Computed values

NbWSe3Te (P3m1), neutral Te vacancy (site 2 of 2), 48-atom cell / rVV10 / density of states within about 0.4 eV of the Fermi level: 0.463 states/eV per atom
MoNi3 (P63/mmc) / DFT (PBEsol) / density of states within about 0.4 eV of the Fermi level: 1.069 states/eV per atom
Ti2Co3Al (Cmmm), Zr substituting for Ti, 1 in 8 / DFT (PBEsol) / density of states within about 0.4 eV of the Fermi level: 0.780 states/eV per atom / spin polarisation near the Fermi level: 17.76 % / net spin moment of the cell: 7.048 μB / largest spin moment on one atom: 0.709 μB
MnAgAl2 (P4/mmm), Re_{Mn}, 1-in-8 replacement / optB88-vdW / density of states within about 0.4 eV of the Fermi level: 0.480 states/eV per atom / spin polarisation near the Fermi level: -17.67 % / net spin moment of the cell: 16.76 μB / largest spin moment on one atom: 2.361 μB
Ca2MgAu4Ga3 (P-4m2) / r2SCAN meta-GGA / density of states within about 0.4 eV of the Fermi level: 0.434 states/eV per atom
La2Ir3Ni (R-3m) / r2SCAN meta-GGA / density of states within about 0.4 eV of the Fermi level: 0.645 states/eV per atom
Pd6ZnIn5 (C2/m), Co_{Pd} (next to 7 In, 6 Pd and 1 Zn), 1-in-12 replacement / HISS / density of states within about 0.4 eV of the Fermi level: 0.237 states/eV per atom / spin polarisation near the Fermi level: -0.96 % / largest spin moment on one atom: 1.956 μB
Hf2Zr3C2N3 (Cm) / HSE06 hybrid DFT / density of states within about 0.4 eV of the Fermi level: 0.194 states/eV per atom
PtPd3Ga4 (R3), Al_{Ga} (next to 6 Ga, 6 Pd and 1 Pt), 1-in-16 replacement / HSE06 hybrid DFT / density of states within about 0.4 eV of the Fermi level: 0.213 states/eV per atom
ordered Sr0.75Ca0.25Al2 (Cm), La_{Sr} (next to 12 Al, 1 Ca and 3 Sr), 1-in-9 replacement / r2SCAN meta-GGA / density of states within about 0.4 eV of the Fermi level: 0.467 states/eV per atom
Cd4SnS5 (I4/mmm), V_{Cd}⁰ (site 2 of 2), simulation box of 50 atoms / r2SCAN meta-GGA / density of states within about 0.4 eV of the Fermi level: 0.111 states/eV per atom
YRh3Cu2 (P6/mmm) / DFT (PBEsol) / density of states within about 0.4 eV of the Fermi level: 0.914 states/eV per atom
inverse perovskite Yb3SnO, Bi_{Sn}, 1-in-8 replacement / LAK (remark: doubtful) / density of states within about 0.4 eV of the Fermi level: 0.065 states/eV per atom
Al2PAs (P-6m2), Ge substituting for As, 1 in 9 / r2SCAN+SOC / density of states within about 0.4 eV of the Fermi level: 0.191 states/eV per atom
Ba6Pt2Au (P-31m), Au_{Pt}⁰, simulation box of 27 atoms / HSE06 hybrid DFT / density of states within about 0.4 eV of the Fermi level: 0.622 states/eV per atom
Ir7Cu (Fm-3m), Ir_{Cu}⁰, simulation box of 32 atoms / r2SCAN+SOC / density of states within about 0.4 eV of the Fermi level: 0.986 states/eV per atom
Sc2NiGa (P4/mmm), V_{Ni}⁰, simulation box of 32 atoms / DFT-LDA / density of states within about 0.4 eV of the Fermi level: 0.696 states/eV per atom
BaPd4Bi2 (P4_2/mnm), Sb_{Bi}, 1-in-8 replacement / HSE12s / density of states within about 0.4 eV of the Fermi level: 0.419 states/eV per atom
Cu2HgSnSeTe3 (Cm), Br_{Se}, 1-in-4 replacement / DFT-LDA / density of states within about 0.4 eV of the Fermi level: 0.204 states/eV per atom
YCo2Si2 (I4/mmm), Fe_{Co}, Fe doping level: 10% / HISS / density of states within about 0.4 eV of the Fermi level: 0.217 states/eV per atom
Y5Co2Si (Fmmm), Zn_{Co} (site 1 of 2), 1-in-8 replacement / r2SCAN meta-GGA / density of states within about 0.4 eV of the Fermi level: 0.920 states/eV per atom
Hf5ZrN6 (R32) / HSE06 hybrid DFT / density of states within about 0.4 eV of the Fermi level: 0.202 states/eV per atom
LaPd6Sb (P4/mmm) / rSCAN / density of states within about 0.4 eV of the Fermi level: 0.358 states/eV per atom
RhPtAg (P2/m) / r2SCAN meta-GGA / density of states within about 0.4 eV of the Fermi level: 1.185 states/eV per atom